NbS<sub>8</sub>Sn<sub>3</sub> (No. 10), sheet, 2L
functional: r2SCAN+D3(BJ)
mean nearest-neighbour (NN) spacing: 2.515 Å
thickness between the outermost atoms: 9.080 Å
average interlayer spacing: 5.917 Å

HfZrIr4Zn2 (P4/mmm), Ti substituting for Zr, 1 in 4
functional: SOGGA
remark: doubtful
DOS near E<sub>F</sub> (about ±0.4 eV): 0.203 states/eV per atom

BaCuGa<sub>3</sub> (No. 107), neutral missing Cu atom, 25-atom supercell
functional: r2SCAN
DOS near E<sub>F</sub> (about ±0.4 eV): 0.413 states/eV per atom

Co<sub>3</sub>Cu<sub>3</sub>Pt<sub>2</sub> (No. 47)
functional: r2SCAN
DOS near E<sub>F</sub> (about ±0.4 eV): 0.507 states/eV per atom
spin polarization ratio near the Fermi energy: -53.25 %
highest spin moment of any atom: 2.128 μ_B